Within optB86b-vdW, WCrN2 (tungsten chromium nitride) [R3] (remark: doubtful: it includes the strain energy of another functional's geometry) is found to have a formation energy of -0.54 eV/atom.
A (110) slab of lanthanum hexaboride (LaB6) [Pm-3m] (8.8 Å film) was studied in GGA-PBE (remark: doubtful: it includes the strain energy of another functional's geometry), where its surface energy equals 2.81 J/m2.
Measurements on LaCu2Ge2 (I4/mmm) find a = 4.265, c = 10.17 Å (CeAl2Ga2 type). Within GGA-PBEsol, LaCu2Ge2 (lanthanum copper germanide) [I4/mmm] is found to have a lattice constant a of 4.177 Å, a lattice constant c of 10.09 Å, a density of 7.762 g/cm³, a mean distance to the nearest neighbour of 2.594 Å and a shortest distance between two atoms of 2.439 Å.
AgAuSSe(11-20) surface [R3m] (8.0 Å film) was studied in GGA-PBEsol, where its work function equals 5.77 eV.